DFT results

Compound; Space group; Functional; Calculated band gap [eV]
Zr3VZn8; R3m; r2SCAN meta-GGA; 0.00